DFT results

HSE run on AlTi₄N₂S (P6̄m2) (remark: without LO-TO splitting) finished: highest Γ-point phonon frequency = 593 cm^-1
PBEsol+DMFT run on HfMoSi (Fmmm) finished: largest screened d-shell local moment in the paramagnetic phase = 0.122 Bohr magnetons, largest unscreened (instantaneous) d-shell local moment = 1.777 Bohr magnetons, quasiparticle mass enhancement factor m*/m_b = 1.081
OFR2 run on Ta2Mn3Si (R-3m) finished: D(E) averaged from about 0.2 eV below to about 0.2 eV above E_F = 0.774 states/eV per atom, spin polarisation of the electronic states near the Fermi level = 64.68 %, largest on-site spin moment = 1.237 Bohr magnetons
SevenNet-0 (machine-learned potential) run on ZrZnO₃ (R3̄) finished: shear modulus (VRH average) = 28.80 GPa, E_VRH = 81.29 GPa, elastic tensor component C11 = 252.6 GPa, elastic tensor component C12 = 149.3 GPa, elastic tensor component C13 = 100.6 GPa, elastic tensor component C33 = 193.9 GPa